| crystal | space group | functional | result |
|---|---|---|---|
| NaTiVCl₆ | No. 15 | r²SCAN+U | magnetic moment at the Ti site 0.87 μB; magnetic moment at the V site 2.48 μB |
| V₂Rh₃Pd | No. 65 | r2SCAN | magnetic moment at the V site 0.91 μB; magnetic moment at the Pd site -0.06 μB |
| Ag₂ZrF₇ | No. 15 | r2SCAN | magnetic moment at the Ag site 0.32 μB |
| AgCrNpO₆ | No. 163 | r2SCAN | magnetic moment at the Ag site -0.30 μB; magnetic moment at the Cr site 1.47 μB; magnetic moment at the Np site 1.11 μB; magnetic moment at the O site -0.14 μB |
| Cs₂PuCl₄ | No. 139 | r²SCAN+U | magnetic moment at the Pu site 5.42 μB |
| Tl₂InNpBr₈ | No. 10 | r²SCAN+U | magnetic moment at the Np site 3.77 μB |
| Cs₄NaCr₃Br₁₂ | No. 229 | r²SCAN+U+rVV10 | magnetic moment at the Cr site 3.39 μB |
| FeTa₃(PO₄)₆ | No. 146 | r²SCAN+U | magnetic moment at the Fe site 4.11 μB |
| Ag₂BrClF | No. 12 | r²SCAN+rVV10 | magnetic moment at the Br site 0.20 μB; magnetic moment at the Cl site 0.17 μB; magnetic moment at the F site 0.09 μB |
| La2AuGe | Fm-3m | r2SCAN | magnetic moment at the La site 0.20 μB; magnetic moment at the Au site 0.07 μB; magnetic moment at the Ge site -0.05 μB |
| FeCo₃Ir | No. 12 | r2SCAN | magnetic moment at the Fe site 3.02 μB; magnetic moment at the Ir site 0.82 μB |
| Cs2NpF6 | P-3m1 | r²SCAN+U | magnetic moment at the Np site 2.58 μB |
| WCo₃ | No. 139 | r2SCAN | magnetic moment at the W site -0.18 μB |
| Ti₂Fe₃Sn | No. 194 | r2SCAN | magnetic moment at the Ti site -1.13 μB; magnetic moment at the Fe site 2.47 μB |
| Na₂PaSnSe₄ | No. 10 | r²SCAN+rVV10 | magnetic moment at the Pa site 0.88 μB |
| FeIrS4 | P21/c | r2SCAN | magnetic moment at the Fe site 0.34 μB |
| ZrNi9Al2 | P4/mmm | r2SCAN | magnetic moment at the Zr site -0.04 μB |
| CsTiP₂O₇ | No. 14 | r²SCAN+U | magnetic moment at the Ti site 0.72 μB |
| CeCr2VO6 | R3 | r²SCAN+U | magnetic moment at the Ce site 0.91 μB; magnetic moment at the V site 1.59 μB |
| La2Y | P-3m1 | r2SCAN | magnetic moment at the Y site 0.55 μB |
| La₂Co₅Ga₄ | No. 69 | r2SCAN | magnetic moment at the La site -0.08 μB |
| ScTiP | No. 129 | r2SCAN | magnetic moment at the Sc site 0.13 μB; magnetic moment at the Ti site 0.15 μB |
| Am₂Bi | No. 139 | r²SCAN+rVV10 | magnetic moment at the Bi site -0.15 μB |
| Cs₃SrPu₂Cl₉ | No. 164 | r²SCAN+U | magnetic moment at the Pu site 5.46 μB |